At the diffusion Monte Carlo on cohesion (with LDA's fixed nodes, against r2SCAN+rVV10) level, AlAsO4 (I-4) shows a correction by diffusion Monte Carlo to the cohesive energy of -0.02 eV per atom.

According to DFT-HSE06, the cerium hafnium oxide CeHf$_7$O$_{16}$ (P1) has a theoretical band gap of 3.68 eV.

According to r2SCAN+rVV10, the Si$_2$BP(213) surface (I-42d) (remark: may be polar) has a surface energy of 2.02 J/m2.

According to DFT-r2SCAN, the Sc-Mn-Fe compound Sc$_2$Mn$_2$Fe$_{15}$ (R-3m) has a volume of 13.4 Å³/atom.

According to DFT-HSE06, KCr3O8 (C2/m) has a net magnetic moment of 0.00 μB/atom.

At the DFT-r2SCAN level, the iron silicide Fe$_2$Si$_3$ (P-3m1) shows a bulk modulus of 226 GPa.

According to r2SCAN+rVV10, the (10-10) surface of Na2OsO4 (P-62m) has an ionization energy of 5.14 eV.

At the DFT-HSE06 level, the barium cadmium oxide BaCd$_2$O$_3$ (Cmcm) shows a formation energy of -1.47 eV/atom.

According to DFT-HSE06, Ag$_2$MnSiSe$_4$ (Pc) has a volume of 25.3 Å³/atom.

According to the RPA on the bulk modulus (on r2SCAN's orbitals), the platinum tin silicide Pt$_5$SnSi (P4/mmm) has a bulk modulus by the RPA of 223 GPa.

According to DFT-r2SCAN, Al$_7$BN$_8$ (Cm) has a theoretical band gap of 4.34 eV.

At the DFT-r2SCAN level, the (11-21) facet of Ta-Ni-Ga compound Ta$_2$Ni$_3$Ga (P6$_3$/mmc) shows a surface energy of 2.55 J/m2.